First-principles data

LC-ωPBE-D3(BJ)/SMD//B3LYP-D4 predicts that aqueous Si–Si bond cleavage in SiH(SiH3)2-SiH3 (a cluster model of silicon) by H2O with the assistance of HF (adduct-free direct pathway, 1 M etchant, 3 added explicit waters) (remark: this method missed its lab check) has a Gibbs energy of the reactant complex relative to the separated reactants (25 °C) of 28.6 kJ/mol, a Gibbs energy of the transition state relative to the separated reactants (Si-O forms, Si-Si breaks and 5 H transfers, 25 °C) of 162.9 kJ/mol and a Gibbs energy of the product complex relative to the separated reactants (25 °C) of -13.8 kJ/mol.